{"formula": "zinc-blende GaAs", "case": "O–As defect pair (O_As–As_Ga), charge 0, spin 1/2, about C3v symmetry, nucleus: As with 3 Ga at 2.45 to 2.48 Å and 1 As at 2.49 Å, 2.49 Å from the atom with the most spin, mean of 3 alike", "xc": "DD-PBE0 on HSE06 geometries", "remark": "this charge is never the stable one; the cell is far too small for this state", "quadrupole coupling constant e²qQ/h of ⁷⁵As [MHz]": 102, "N↑ − N↓ in the atom's Voronoi cell [electrons]": 0.028}